DFT results

When Hf2ZrS6 (R-3) (+2.25% biaxial strain in the (0001) plane, other dimensions held) is calculated with PBE+D3(BJ), the calculated lowest direct bandgap is 1.562 eV.

We ran PBE0@PBE on HfZrGe₂O₈ (I-4, #82) (pressurized to 2.5 GPa) and found that its calculated lowest direct bandgap is 6.761 eV.

We ran HSE06@PBE on CsO₃Cl (Pmn2₁, #31) ((100) plane strained biaxially by +1.5%) and found that its calculated lowest direct bandgap is 7.008 eV.

We ran GGA-PBE on Ga₅AlSb₆ (C222, #21) ((001) plane strained biaxially by -1.5%) (remark: doubtful: the gap is so narrow that the bands may be crossed or inverted) and found that its calculated lowest direct bandgap is 0.047 eV.